## a-SiO2, surface OH number density = 4.1 per nm², etch step (*O)3SiF + H2O(g) → (*O)2SiF(OH) + *OH (H2O breaking the Si-O back bond), site with one Si atom initially bonded to one F (1.59 Å) and three O (1.60, 1.63, 1.63 Å), 1.45 nm² surface cell
rev-vdW-DF2//r2SCAN+rVV10 results
remark: not checked against measurements; one patch of a glass that a learned potential made; one site of one small amorphous model; the reference surface relaxed to a lower form; the surface is metastable, as it has a lower form
E_ads before reaction (negative = bound): -0.69 eV
product energy with respect to the separated reactants: -1.12 eV
ΔE (separated reactants → product, best site): -1.17 eV

## non-crystalline HfO2 with 6.7 surface OH groups per square nanometer, H2 adsorbed on a full inhibitor layer of butylphosphonic acid (bound by BuPO3H2 + OH* → PC4H10O3* + H2O; 3.3 per nm²), lateral cell area 1.19 nm², under 10 Pa of gas
transition-state theory on r2SCAN+rVV10 results
remark: this method missed its lab check on layers' densities and losses; one patch of a glass that a learned potential made
log10 of the fractional coverage of physisorbed or chemisorbed intact molecules in equilibrium with the gas at 250 °C, not counting reactions: -6.6

## In4AsP3 (P-43m), F on P's site, an ordered alloy
r2SCAN+rVV10 with HSE06 band edges results
max. stable charge state q: 2 e
q_min (lowest stable charge state): 0.00 e

## InGaZnO4 (amorphous, quench rate = 3 K/ps), O atom (neighbours Ga at 1.87 Å (which has 4 O), Zn at 1.93 Å (4 O), Zn at 2.06 Å (4 O), Zn at 2.20 Å (4 O); 2.64 Å from the defect) at an O vacancy (charge +1; the missing O was bonded to 1 In, 1 Ga and 2 Zn; nearest metals Zn at 1.9 Å, Ga at 2.0 Å, In at 2.5 Å, Zn at 2.9 Å and Ga at 3.7 Å)
r2SCAN meta-GGA results
remark: a learned potential made the glass; this form is never the stable one in HSE06
Ns↑ − Ns↓ in the atom's PAW sphere: 0.007 electrons
p-orbital spin population in the atom's PAW sphere: 0.055 electrons